First-principles data

[DFT-HSE06] monoclinic BrCl3Fr2K2 in Pm, no. 6: FrKCl2–FrKBr2 mixing energy (R-3m endmembers as reference) = 3.292 meV atom⁻¹
[DFT-HSE06] trigonal AlIn2Sb3 in P3m1, no. 156, constrained to the In2GaSb3 lattice: theoretical VBM–CBM gap = 0.82 eV